Computed values

* KLiInCl3 in P21/m: r²SCAN+rVV10 electron effective mass m_e* along the b direction 0.52 m_e, electron effective mass m_e* along the a direction 4.8 m_e, electron mass parallel to the c-axis 18 m_e
* HfSnCl6 in P-31c: r²SCAN+rVV10 in-plane electron effective mass m*_ab 8.1 m_e, electron mass parallel to the c-axis 21 m_e
* Fr2NaMo3F12 in R-3m: r²SCAN+U in-plane electron effective mass m*_ab 0.55 m_e, electron mass parallel to the c-axis 0.74 m_e
* NaCrU2O8 in Cmmm: r²SCAN+U electron effective mass m_e* along the b direction 5.7 m_e, electron mass parallel to the c-axis 5.7 m_e, electron effective mass m_e* along the a direction 45 m_e
* BiTa(P2O7)2 in P21/c: DFT-r2SCAN electron mass parallel to the c-axis 0.84 m_e, electron effective mass m_e* along the b direction 0.85 m_e
* Mn3(P2O7)2 in P1: r²SCAN+U electron effective mass m_e* along the b direction 3.9 m_e
* CsKCo2Cl8 in P-1: r²SCAN+U+rVV10 electron effective mass at 2° from the c axis 24 m_e, conduction-band effective mass at 2° to the b direction 39 m_e
* CsSnIBr2 in P4/mmm: r²SCAN+rVV10 in-plane electron effective mass m*_ab 1.0 m_e, electron mass parallel to the c-axis 0.040 m_e
* BaCaIn2Cl6 in R3: r²SCAN+rVV10 in-plane electron effective mass m*_ab 1.3 m_e, electron mass parallel to the c-axis 0.73 m_e
* Ga3AsTe3 in Pmn21: r²SCAN+rVV10 electron effective mass m_e* along the a direction 0.16 m_e, electron mass parallel to the c-axis 0.21 m_e, electron effective mass m_e* along the b direction 0.46 m_e
* RbVBr3 in P63/mmc: r²SCAN+U+rVV10 in-plane electron effective mass m*_ab 3.8 m_e, electron mass parallel to the c-axis 9.9 m_e
* InPaGe2O8 in I-4m2: DFT-r2SCAN in-plane electron effective mass m*_ab 3.0 m_e, electron mass parallel to the c-axis 17 m_e